DFT results

Within ωB97M-V//ωB97X-D3(BJ), gaseous SbBr2 (name: antimony dibromide) (remark: a ground state's spin is unsure) is found to have a Sb 5p share of the extra electron's orbital in the relaxed anion of 80 %, a Br 4p share of the extra electron's orbital in the relaxed anion of 19 % and a root-mean-square radius of the extra electron's orbital in the relaxed anion of 2.0 Å. gaseous SbH2F (name: fluorodihydridoantimony) was studied in ωB97M-V//ωB97X-D3(BJ), where its Sb 5p share of the extra electron's orbital in the relaxed anion equals 78 %, its F 2p share of the extra electron's orbital in the relaxed anion equals 10 %, its H 1s share of the extra electron's orbital in the relaxed anion equals 7 % and its root-mean-square radius of the extra electron's orbital in the relaxed anion equals 2.0 Å.